Within r²SCAN+rVV10, a PrH2(111) (Fm-3m)/KNdTe2(0001) (R-3m) stack, fit 2 (remark: this method failed a lab check: work of separation) is found to have a work of separation of 0.201 J/m^2.

Within r²SCAN+rVV10 with HSE06 band edges, the PdTe2/single-layer MoSi2N4 contact (remark: this method failed a lab check: a barrier's change between two contacts, against spectra) is found to have an n-type barrier height of 1.09 eV and a p-type barrier height of 1.28 eV.

Within r²SCAN+rVV10, an AgAlSe2(101) (I-42d)/FeSi(100) (P2_13) stack is found to have a work of separation of 1.52 J/m^2, a shortest interatomic distance across the interface of 2.35 angstrom and an interfacial dipole energy of 0.928 eV.

the Ti3AlC2(0001) (P6_3/mmc)/Bi2Se3(0001) (R-3m) interface was studied in r²SCAN+rVV10 with HSE06 band edges (remark: this method failed a lab check: a barrier's change between two metals on one substrate), where its p-type barrier height equals 0.823 eV.

Within DFT-r2SCAN, a (20-21)-oriented surface of AlNiLu in P-62m, No. 189 (ISPIN = 1) is found to have a surface energy σ of 1.61 J/m^2.

Within r²SCAN+rVV10, an InGaP2(100) (P-4m2) [zincblende (110)]/BAs(110) (F-43m) stack is found to have a work of separation of 1.26 J/m^2, a shortest interatomic distance across the interface of 1.95 angstrom and an interfacial dipole energy of 0.0179 eV.

Within r²SCAN+rVV10, hawleyite (CdS) is found to have an energy released on reaction with solid magnesium of 1.83 eV per Mg atom and a relative mass increase Δm/m0 for the first Mg uptake step of 16.8 %.

Within r²SCAN+rVV10, an Ag(111) (Fm-3m)/V2GaC(0001) (P6_3/mmc) stack, fit 2 is found to have a work of separation of 3.10 J/m^2, a shortest interatomic distance across the interface of 2.60 angstrom and a ΔΦ (Ag relative to V2GaC) of -0.404 eV.

Within r²SCAN+rVV10, a Zr(10-10) (P6_3/mmc)/CaNb2O6(110) (Pbcn) stack is found to have a shortest interatomic distance across the interface of 2.07 angstrom and an interfacial dipole energy of 0.143 eV.

Within r²SCAN+rVV10, Fm-3m Cu(111) on Cmce Ba2PdF6(111), fit 2 (remark: this method failed a lab check: work of separation) is found to have a work of separation of 0.345 J/m^2.

a PdCoO2(0001) (R-3m)/Re(0001) (P6_3/mmc) stack, fit 2 was studied in r²SCAN+rVV10, where its work of separation equals 6.37 J/m^2, its shortest interatomic distance across the interface equals 2.70 angstrom and its ΔΦ (PdCoO2 relative to Re) equals -0.410 eV.

P63mc CdS(10-10) on Fm-3m MgO(100) was studied in r²SCAN+rVV10, where its work of separation equals 0.425 J/m^2, its shortest interatomic distance across the interface equals 2.36 angstrom and its interfacial dipole energy equals 1.09 eV.

The (101) surface of BaZnS2 in Pnma was studied in DFT-r2SCAN, where its surface energy σ equals 0.48 J/m^2.

Fm-3m KI(110) on P63/mmc WSe2(0001) was studied in r²SCAN+rVV10, where its work of separation equals 0.225 J/m^2, its shortest interatomic distance across the interface equals 3.61 angstrom and its interfacial dipole energy equals -0.131 eV.

R3m NiS(11-20) on Pm-3m Ti3InN(100) was studied in r²SCAN+rVV10, where its work of separation equals 3.05 J/m^2, its shortest interatomic distance across the interface equals 1.96 angstrom and its ΔΦ (NiS relative to Ti3InN) equals 1.76 eV.

amorphous SiO2/HfO2 with an oxide layer of 75% V and 25% Ag was studied in DFT-r2SCAN (remark: a learned potential made the glass), where its threshold voltage shift equals -0.416 V, its added thickness equals 3.19 angstrom and its E_form per cation w.r.t. crystalline oxide equals -0.321 eV.

a SrGa4(103) (I4/mmm)/Ag2ZnSnS4(103) (I-42m) stack was studied in r²SCAN+rVV10 (remark: this method failed a lab check: work of separation), where its work of separation equals 1.15 J/m^2.

a Ni3Ge(111) (Pm-3m)/W(111) (Im-3m) stack, fit 3 was studied in r²SCAN+rVV10, where its work of separation equals 4.55 J/m^2, its shortest interatomic distance across the interface equals 2.55 angstrom and its ΔΦ (Ni3Ge relative to W) equals 0.636 eV.

Within HSE06 + SOC, AlSb/Hg0.1875Zn0.8125Se0.25Te0.75 grown on AlSb(110) (remark: this method failed a lab check: barrier for electrons) is found to have a conduction band offset Ec(Hg0.1875Zn0.8125Se0.25Te0.75) − Ec(AlSb) of -0.701 eV.

Within r²SCAN+rVV10, the LaOBr(001) (matlockite structure)–RuAl(110) interface is found to have a metal–substrate distance of 2.73 angstrom.

Within r²SCAN+rVV10, an InNbO4(010) (P2/c)/Ba2PCl(0001) (R-3m) stack is found to have a work of separation of 0.602 J/m^2, a shortest interatomic distance across the interface of 2.45 angstrom and an interfacial dipole energy of -0.455 eV.

Within DFT-r2SCAN, rock-salt SrO in Fm-3m is found to have a high-frequency dielectric constant ε∞ (r2SCAN) of 3.52. When it is measured, the electronic permittivity is 3.31 (square of refractive index, labelled sodium D line).

Within r²SCAN with HSE06 band edges, Ti5Ge3 on Si(110) is found to have an n-type barrier height of 0.314 eV and a p-type barrier height of 0.805 eV.

a Nb2AlC(0001) (P6_3/mmc)/Cu3Al(100) (Pmmn) stack was studied in r²SCAN+rVV10, where its work of separation equals 4.36 J/m^2, its shortest interatomic distance across the interface equals 2.56 angstrom and its ΔΦ (Nb2AlC relative to Cu3Al) equals 0.0791 eV.